Calculations on the gas-phase reaction TiCpEt3 → TiCpHEt2 + C2H4 with transition-state theory on PBE0-D3(BJ) (remark: not checked against measurements) yield a common logarithm of the unimolecular rate coefficient in the high-pressure limit (s⁻¹), 200 °C of -3.2, a common logarithm of the unimolecular rate coefficient in the high-pressure limit (s⁻¹), 300 °C of -0.4 and a common logarithm of the unimolecular rate coefficient in the high-pressure limit (s⁻¹), 400 °C of 1.6.
Calculations on TaN in P-62m with r²SCAN yield a frozen-ion bulk modulus K (uniform strain) of 334 GPa.
Calculations on the gas-phase reaction LuH3 → LuH2 + H with a collision-limit estimate on CCSD(T)//PBE0-D3(BJ) (remark: not checked against measurements) yield an upper bound on log10(k∞/s⁻¹) at 200 °C of -17.4, an upper bound on log10(k∞/s⁻¹) at 300 °C of -11.6 and an upper bound on log10(k∞/s⁻¹) at 400 °C of -7.5.
Calculations on the reaction Zr(NMe2)4 → Zr(NMe2)3* + NMe2* (Zr(NMe2)4 = tetrakis(dimethylamido)zirconium) on bare TiN(100) (1.16 nm² cell, gas at 10 Pa) with transition-state theory on rev-vdW-DF2//r2SCAN+rVV10 (remark: this method missed its lab check on sticking probabilities; crowded by its periodic images; the product can fall back, so it assumes a further step that takes 1 s; with estimated vibrations) yield a base-10 logarithm of the per-site net rate in s⁻¹ at 150 °C, assuming no competing reactions of -7.8, a base-10 logarithm of the per-site net rate in s⁻¹ at 250 °C, assuming no competing reactions of -6.6, a base-10 logarithm of the per-site net rate in s⁻¹ at 350 °C, assuming no competing reactions of -5.8 and a base-10 logarithm of the per-site net rate in s⁻¹ at 450 °C, assuming no competing reactions of -7.1.
Calculations on the gas-phase dissociative ionization e⁻ + Ir(OMe) → Ir + OCH3⁺ (rearranged) + 2 e⁻ with PBE0-D3(BJ)//ωB97X-D3(BJ) (remark: not checked against measurements) yield a thermochemical threshold at 0 K of 10.03 eV.
With RPBE-D3//r2SCAN+rVV10, we obtain for Zr(NEtMe)4 adsorbed on Si0.5Ge0.5(100)-(2×1), with one H on each dimer atom (coverage 0.41 × 10¹⁴ cm⁻², molecular state) (remark: not checked against measurements; one random arrangement of the alloy) an E_ad (negative values indicate attraction to the surface) of -0.69 eV.
With ωB97M-V//ωB97X-D3(BJ), we obtain for the gas-phase dissociative electron attachment e⁻ + SiMe2Cl → SiMeCl + CH3⁻ (remark: not checked against measurements) a thermochemical threshold at 0 K of 2.23 eV.
With ωB97M-V//ωB97X-D3(BJ), we obtain for gaseous Ru(CO)3(tBu-dad) (name: tricarbonyl(1,4-di-tert-butyl-1,4-diazabutadiene)ruthenium) a N 2p weight in the excess-electron MO of the relaxed anion of 46 %, a C 2p weight in the excess-electron MO of the relaxed anion of 35 %, a Ru 4d weight in the excess-electron MO of the relaxed anion of 9 % and a root-mean-square radius of the excess electron's orbital at the optimized anion geometry of 2.1 Å.
With r2SCAN with semicore states, we obtain for an In atom (bonded to 6 O at 2.05 to 2.54 Å) in amorphous InGaZnO4 (cooled at 270 K/ps) (defect-free, quenched sample 4) (remark: such values missed their lab check, which had only other elements; a learned potential made the glass) a nuclear quadrupole interaction constant C_Q(¹¹⁵In) of 138 MHz.
With HSE06 on r2SCAN geometries, we obtain for InGaZnO4 (R3m) with Sb on 11.1% of the In sites (1.4×10²¹ cm⁻³) (crystal with Ga and Zn in separate layers, periodic array of neutral dopants, at the undoped r2SCAN lattice, no spin-orbit coupling) (remark: not checked against measurements) a zone-folding-corrected conduction-band group velocity relative to the undoped band's, at the Fermi level that one electron per dopant would give of 0.94, an unfolded conduction band (CB) weight at the Fermi level for an electron density equal to the dopant density of 80 %, a site-projected CB weight on Sb (at the filling level for 1 electron/dopant) of 3.9 % and a contribution of the replaced host atom to the conduction band before doping, at the Fermi level for one electron per dopant of 2.9 %.
Calculations on the gas-phase dissociation SiHMeCl⁺ → SiHCl + CH3⁺ with ωB97M-V//ωB97X-D3(BJ) (remark: not checked against measurements) yield a D(0 K) of 4.98 eV.
With PBE0-D3(BJ)/SMD//B3LYP-D4, we obtain for neutral Ge–Te bond hydrolysis in GeH2(OH)–TeGeH3 (GeTe cluster model) in water (pure water, 3 explicit water molecules added, direct reaction, no adduct formed) (remark: this method missed its lab check) a Gibbs energy of activation at 25 °C taken as the largest increase from the reactants or any preceding minimum of 60.8 kJ mol⁻¹ and a lg(k/s⁻¹) per bond from Eyring theory in pure H2O at 25 °C of 2.1.
Calculations on Si occupying one In site near the interface between (001)-oriented bixbyite In2O3 and an amorphous Al2O3 overlayer (3.7 Å from interface 1, on the bixbyite In2O3 side) with TASK (remark: one site in one model; shallow levels aren't counted) yield a lowest-energy charge state throughout the gap of In2O3 (bixbyite) of 1 e.
With ωB97M-V//ωB97X-D3(BJ), we obtain for the gas-phase reaction HfI4 + SiH3NHSiH3 → Hf(N(SiH3)2)I3 + HI (second reactant: a molecular model of an imide bridge; surface modeled: silicon nitride) (remark: not checked against measurements; another of the model's groups binds in the highest saddle, which may lie too low) a 298 K activation enthalpy for the singlet channel measured from the separated-reactant asymptote of 59.6 kJ mol⁻¹.
Calculations on cubic silicon in Fd-3m, cubic (uniaxial strain ⊥ (111), zero transverse strain) with PBEsol (remark: not checked against measurements) yield a theoretical strength in uniaxial strain, taken at the first true-stress peak of 20.0 GPa and an engineering strain at the peak of the tensile stress–strain curve of 18 %.
With LAK on r2SCAN geometries, we obtain for an In atom (bonded to 6 O; 3.59 Å from the defect) at an O vacancy (charge 0; the missing O was bonded to 4 In; nearest metals In at 1.9 Å, In at 2.1 Å, In at 2.2 Å, In at 2.6 Å and In at 3.6 Å) in amorphous In-Ga mixed oxide with a molar In-to-Ga ratio of 2:1 (remark: such values missed their lab check, which had only other elements; a learned potential made the glass; it may ionize in a larger cell) a nuclear quadrupole interaction constant C_Q(¹¹⁵In) of -132 MHz.
Calculations on the reaction Ga(NH3)* + NH3(g) → Ga(NH3)2* at a top Ga atom (originally bonded to 3 F and 2 O) on surface-fluorinated β-Ga2O3(010), 11.6 F nm⁻² (cell area 1.37 nm²) with HSE06-D3(BJ)//r2SCAN+rVV10 (remark: not checked against measurements; a state may be metastable; the surface is metastable, as it has a lower form) yield a ΔE of ligand uptake of -0.33 eV.
With rev-vdW-DF2//r2SCAN+rVV10, we obtain for tricarbonyl(cycloheptatriene)molybdenum adsorbed on a full inhibitor layer of acetic acid (bound by AcOH + OH* → C2H3O2* + H2O; 3.4 per nm²), less one molecule per cell, on a-SiO2 (4.1 OH/nm²) (supercell area of 1.45 nm²) (remark: not checked against measurements; one patch of a glass that a learned potential made; the slab has a lower form) a molecular adsorption energy (negative if bound) of -0.69 eV.
Calculations on the reaction Si-Si + HF → Si-F + H-Si of one molecule with one Si-Si bond in amorphous hydrogenated silicon-rich nitride (SiN:H) with 13 atomic percent hydrogen (simulation cell Si52N56H16) (at one 2.56 Å bond picked for a low transition state, with the attacked Si bonded to 1 H, 2 N and 1 Si, and the leaving Si to 1 N and 3 Si at angles of 89°, 118° and 126° to the bond, in the product) with r2SCAN+rVV10 (remark: the glass is a bond-switching model) yield a partial charge of the attacked silicon from Bader analysis of 3.03 e, a q_Bader(leaving Si) of 1.46 e, a Bader effective charge of the F atom originating from the molecule of -0.87 e and a Bader charge q(H) of the transferred atom of -0.65 e.
With r2SCAN+rVV10//PBE0-D3(BJ), we obtain for the gas-phase reaction Al(dmap)Cl2 → AlHCl2 + CH3N(CH3)CH2C(CH3)O (dmap: 1-dimethylamino-2-propoxide) (remark: the same calculation in ωB97M-V missed its lab check on main-group barriers; the saddle lies below the separated products) an activation enthalpy at 298 K (one step) of 232.6 kJ mol⁻¹.
With RPBE + Boltzmann transport, we obtain for orthorhombic Al1 Mg1 Si1 in Pnma, orthorhombic (remark: the same calculation in r2SCAN missed its lab check) a λ_a at 295 K, electron mean free path from (ρλ)_a/ρ_ph,a of 10.1 nm, a λ_b at 295 K, electron mean free path from (ρλ)_b/ρ_ph,b of 11.6 nm, an electron mean free path in the c direction at 295 K, as the ρλ product over the electron-phonon resistivity of 11.2 nm, a current-weighted electron mean free path along the a axis at 295 K of 11.0 nm, a current-weighted electron MFP along b at 295 K of 12.3 nm and a λ_e along c (current-weighted, T = 295 K) of 12.3 nm.
Calculations on the first intermediate in the aqueous cleavage of the Al-O bond of Al(OH)2(H2O)-OSi(OH)3 (a cluster model of a silicate of Al) by HF with H3O⁺ (3 further explicit waters, etchant at 1 mol/L, its parts already together, a path on which the metal first binds the new group; at this point: with the bond whole and a new group other than water on the metal) with ωB97M-V/SMD//B3LYP-D4 yield a WBI of the Al–O bond to the leaving group of 0.49, a central Al atomic charge (IAO) of 1.50 e, an IAO-derived partial atomic charge on the O being displaced of -1.08 e and a bond order (Wiberg) of the new Al–F linkage of 0.48.
With scalar-relativistic r2SCAN, we obtain for a pair of neutral I and Ir atoms in vacuum (pair energy minus the sum of the isolated-atom energies, lowest state found) (remark: not checked against measurements; lacks spin-orbit coupling, which matters here) an interaction energy at a separation of 1.2 Å of 135.0 eV, an interaction energy at a separation of 1.3 Å of 86.42 eV, an interaction energy at a separation of 1.4 Å of 54.40 eV, an interaction energy at a separation of 1.5 Å of 33.67 eV, an interaction energy at a separation of 1.6 Å of 20.18 eV and an interaction energy at a separation of 1.8 Å of 5.714 eV.
With DD-PBE0 on HSE06 geometries, we obtain for F_O–N_O in cubic indium oxide (charge +1, spin 1/2, about C1 symmetry, nucleus: In with 5 O at 2.13 to 2.26 Å and 1 N at 2.20 Å, 2.2 Å from the atom with the most spin) an e²Qq/h of ¹¹⁵In of -86.7 MHz and a ∫(ρ↑ − ρ↓) dV over the atom's Voronoi cell of -0.006 electrons.
With a collision-limit estimate on CCSD(T)//PBE0-D3(BJ), we obtain for the gas-phase reaction Ni(CO)3(PF3) → Ni(CO)3 + PF3 (remark: not checked against measurements; the program warned about an electronic state) an upper bound on log10(k∞/s⁻¹) at 200 °C of 4.5, an upper bound on log10(k∞/s⁻¹) at 300 °C of 7.0 and an upper bound on log10(k∞/s⁻¹) at 400 °C of 8.7.
Calculations on an inhibitor layer of pyridine (bound by pyridine + H* → C5H6N*) on a-TiO2 (4.1 OH/nm²) (supercell area of 1.46 nm²) with rev-vdW-DF2//r2SCAN+rVV10 (remark: r2SCAN+rVV10 missed its lab check on layers' densities and losses; one more molecule would fit; one patch of a glass that a learned potential made) yield a maximum coverage before sites run out or added molecules gain over 0.5 eV less than the first of 1.4 molecules per nm².
Calculations on the Hf precursor TDMAH adsorbed on a bare (111)-oriented Pd substrate (coverage 0.95 × 10¹⁴ cm⁻², molecular state) with r2SCAN+rVV10 (remark: this method missed its lab check) yield an E_ad (negative values indicate attraction to the surface) of -3.71 eV.
Calculations on gaseous CH3CH2OH (10 Pa mixed with 100 Pa of N2) with unimolecular rate theory on r2SCAN-D4//PBE0-D3(BJ) (remark: the same calculation in ωB97M-V missed its lab check on main-group rates) yield a decadic logarithm of the overall unimolecular decomposition rate by single-step reactions, in s⁻¹, at 100 °C of -22.3, a decadic logarithm of the overall unimolecular decomposition rate by single-step reactions, in s⁻¹, at 200 °C of -14.7, a decadic logarithm of the overall unimolecular decomposition rate by single-step reactions, in s⁻¹, at 300 °C of -9.7, a decadic logarithm of the overall unimolecular decomposition rate by single-step reactions, in s⁻¹, at 400 °C of -6.2 and a T(k_tot = 0.01 s⁻¹) for one-step unimolecular decomposition of 575 °C.
With ωB97M-V//ωB97X-D3(BJ), we obtain for gaseous W(CO)3(N2) (name: tricarbonyl(dinitrogen)tungsten) (remark: not checked against measurements; far from the other functionals) an ionization energy without geometry relaxation of 7.75 eV and an adiabatic ionization energy (AIE) of 7.61 eV.
With rev-vdW-DF2, we obtain for MoH(CO)3 adsorbed on Mo(110) a Mo–O bond length in the adsorbate of 2.19 Å and a Mo–H bond length in the adsorbate of 1.94 Å.
With r2SCAN+rVV10, we obtain for a freestanding (-111)-oriented monoclinic Hf0.5Zr0.5O2 (P21/c) thin film with a thickness of 5 cation layers (Hf/Zr alternating plane by plane, after adsorption of 1 HF per side per 44 Å² cell) (remark: not checked against measurements; sensitive to the arrangement of H; the k-mesh can miss a band edge) an ionization energy of the surface with the higher vacuum level of 6.90 eV, an E_vac − E_VBM at the surface with the lower E_vac of 6.82 eV, an electron affinity of the surface with the higher vacuum level of 2.47 eV, an electron affinity of the surface with the lower vacuum level of 2.39 eV and a calculated bandgap energy (counting any surface states) of 4.42 eV.
With CCSD(T)//ωB97X-D3(BJ), we obtain for the gas-phase dissociative ionization e⁻ + GaCl2(OMe) → GaCl2⁺ + OCH3 + 2 e⁻ (remark: not checked against measurements) a thermochemical threshold at 0 K of 11.93 eV.